WC gives Pt$_2$AgGa (P4/mmm) a D(E) averaged from about 0.4 eV below to about 0.4 eV above E$_F$ of 0.253 states/eV per atom.
DFT (r2SCAN) predicts that In$_5$GaAs$_2$Bi$_4$ (C2) has a D(E) averaged from about 0.4 eV below to about 0.4 eV above E$_F$ of 0.069 states/eV per atom.